Calculated properties

According to r²SCANh+SOC, AlBiO$_3$ (Cm, no. 8) (on the lattice of BiGaO3) has a calculated bandgap energy of 3.33 eV. At the revTPSS level, CoCuAl4 (R-3m) shows a calculated bandgap energy of 0.00 eV. At the DD-r²SCANH level, NaLi2BrI2 (I4/mmm) (at 4 GPa) shows a calculated bandgap energy of 6.87 eV. According to HSE12s, Rh$_2$Cd$_2$Ge (C2/m, no. 12) has a calculated bandgap energy of 0.00 eV.